compound	functional	Bethe–Salpeter O 1s photoabsorption cross section at the lowest-energy peak [Mb]
alpha-caustic soda	the Bethe-Salpeter equation for an X-ray absorption spectrum (on r2SCAN's bands)	1.317